{"formula": "KNaNbOF₅", "sg": "P4/nmm, tetragonal", "case": "neutral v_Na defect, supercell of 36 atoms", "xc": "r2SCAN", "total spin moment per cell [μB]": 1, "maximum local spin moment [μB]": 0.283}
{"formula": "Ge₂Te₃", "sg": "P3̄1m, trigonal", "case": "2D sheet, thickness 1 layer", "xc": "r2SCAN+SOC", "density of states within about 0.2 eV of the Fermi energy [states/eV per atom]": 0.447}
{"formula": "Co₆Fe₃AlIn₂", "sg": "Immm, orthorhombic", "xc": "PBEsol", "density of states within about 0.4 eV of the Fermi energy [states/eV per atom]": 0.542, "degree of spin polarisation around E_F [%]": -18.33, "isotropic shear modulus μ (Hill approximation) [GPa]": 80.34, "VRH Young's modulus [GPa]": 211.6, "Γ-point frequency of the computational cell's topmost phonon branch [cm-1]": 364.3, "maximum local spin moment [μB]": 2.832}
{"formula": "CoNi₃", "sg": "P6̄m2, hexagonal", "case": "(112̄0)-oriented surface, 4.9 Å slab", "xc": "HSE06", "remark": "doubtful: the cells may be in different spin or electronic states, so their differences needn't come from the stated change", "total magnetic moment per atom [Bohr magnetons per atom]": 1.2}
{"formula": "Cr₃Mn₃Te₈", "sg": "R3̄m, rhombohedral", "case": "P_Te defect (next to 3 Cr and 1 Mn), sublattice concentration 1/16", "xc": "r2SCAN", "substitutional energy [eV]": 0.9}
{"formula": "TaNi₄Ga", "sg": "C2/m, monoclinic", "case": "(100)-oriented surface, 4.2 Å slab", "xc": "r2SCAN", "density of states within about 0.2 eV of the Fermi energy [states/eV per atom]": 0.579}
{"formula": "Ir₂In₃", "case": "(0001) slab, ~11 Å thick, outermost In replaced by Zn", "xc": "optB88-vdW", "density of states within about 0.2 eV of the Fermi energy [states/eV per atom]": 0.452}
{"formula": "Au₃InGaSn", "sg": "P2₁/m, monoclinic", "case": "neutral v_Sn defect, supercell of 24 atoms", "xc": "r2SCAN+SOC", "density of states within about 0.4 eV of the Fermi energy [states/eV per atom]": 0.328}
{"formula": "L12 Pd₃Sn", "case": "(311)-oriented surface, 7.2 Å slab", "xc": "rev-vdW-DF2", "work function φ [eV]": 4.8}
{"formula": "Y3N2", "sg": "R-3m", "xc": "r2SCAN", "density of states within about 0.4 eV of the Fermi energy [states/eV per atom]": 0.580}
{"formula": "SrCaO4", "sg": "C2/m", "case": "(010) surface, 4.7 Å film", "xc": "vdW-DF3-opt1", "E_vac − E_VBM [eV]": 3.8}
{"formula": "In₂PBi", "sg": "I4̄2d, tetragonal", "case": "(110)-oriented surface, 6.7 Å slab", "xc": "r2SCAN", "electron affinity χ [eV]": 4.3}
{"formula": "MnFe₈", "sg": "I4/mmm, tetragonal", "xc": "PET-OMat-S (machine-learned potential)", "K_0 [GPa]": 147}
{"formula": "Y3ScIn4N8", "sg": "Cm", "xc": "HSE06", "calculated largest energy gap near the Fermi level [eV]": 2.049, "calculated E_LUMO − E_HOMO [eV]": 2.049}
{"formula": "NaLiPb₂S₃", "sg": "Cm, monoclinic", "xc": "WC", "volume [A^3/atom]": 26}
{"formula": "LaPt₃Sb", "sg": "I4mm, tetragonal", "case": "(100)-oriented surface, 6.2 Å slab", "xc": "HSE06", "remark": "doubtful: it includes the strain energy of another functional's geometry", "surface energy σ [J/m2]": 1.1}
{"formula": "Fe2Ge3", "sg": "P-4c2", "xc": "HISS", "calculated largest energy gap near the Fermi level [eV]": 0.765, "calculated E_LUMO − E_HOMO [eV]": 0.765}
{"formula": "Sc₅Ge₃", "sg": "P6₃/mcm, hexagonal", "xc": "r2SCAN+D3(BJ)", "density of states within about 0.4 eV of the Fermi energy [states/eV per atom]": 0.566}
{"formula": "La₃Ni₂N₃P₂", "sg": "I4/mmm, tetragonal", "case": "(100)-oriented surface, 7.5 Å slab", "xc": "WC", "work function φ [eV]": 2.3}
{"formula": "MoSi₂C₃", "sg": "P6₃mc, hexagonal", "case": "neutral v_C defect (next to 3 Mo and 1 Si), relative to the pure elements, supercell of 48 atoms", "xc": "AM05", "remark": "doubtful: it includes the strain energy of another functional's geometry", "E_f [eV]": 1.0}
{"formula": "Sc₆PtSn₂", "sg": "P31m, trigonal", "case": "Sb_Sn defect, sublattice concentration 1/12", "xc": "SCAN+rVV10", "density of states within about 0.4 eV of the Fermi energy [states/eV per atom]": 1.161}
{"formula": "Co₂PtAl₃", "sg": "P4/mmm, tetragonal", "case": "(110)-oriented surface, 7.9 Å slab", "xc": "HISS", "remark": "doubtful", "work function φ [eV]": 4.8}
{"formula": "Sr₃RhN₃", "sg": "P6₃/m, hexagonal", "case": "(0001)-oriented surface, 7.9 Å slab", "xc": "CHGNet 0.3.0 (machine-learned potential)", "surface energy σ [J/m2]": 0.3}
{"formula": "Ti₃CN₂", "sg": "P2₁/m, monoclinic", "case": "Ge_C defect, sublattice concentration 1/4", "xc": "r2SCAN+D3(BJ)-ATM+SOC", "density of states within about 0.4 eV of the Fermi energy [states/eV per atom]": 0.376}
{"formula": "Ba2YbReO6", "sg": "Fm-3m", "case": "N substituting for O, 1 in 24", "xc": "v2-sregTM", "density of states within about 0.4 eV of the Fermi energy [states/eV per atom]": 0.471}
{"formula": "ZrW2O8", "case": "As substituting for O (1-fold site) in a sheet, 1 in 24", "xc": "HSE12s", "remark": "doubtful", "E_vac − E_VBM [eV]": 7.1}
{"formula": "SrScAgTe₃", "sg": "P2₁/m, monoclinic", "xc": "PET-OMat-S (machine-learned potential)", "volume [A^3/atom]": 30}
{"formula": "La₄InTe₃", "sg": "I4/mmm, tetragonal", "case": "neutral Inᵢ defect, relative to the pure elements, supercell of 32 atoms", "xc": "r2SCAN+D3(BJ)", "E_f [eV]": 2.7}
{"formula": "ordered ScRh₂Zn₀.₅Cd₀.₅", "sg": "P4/mmm, tetragonal", "xc": "r2SCAN", "density of states within about 0.4 eV of the Fermi energy [states/eV per atom]": 0.466}
{"formula": "TaPd₉InGa", "sg": "I4/mmm, tetragonal", "xc": "HSE06", "calculated band gap [eV]": 0.0}
{"formula": "Ta₆WMo₅", "sg": "Immm, orthorhombic", "case": "(001)-oriented surface, 6.8 Å slab", "xc": "HSE06", "density of states within about 0.2 eV of the Fermi energy [states/eV per atom]": 0.859}
{"formula": "ordered Rb₀.₅K₀.₅CaSb", "sg": "P4mm, tetragonal", "xc": "r2SCAN", "cell length a [Å]": 5.369, "lattice parameter c [Å]": 8.392}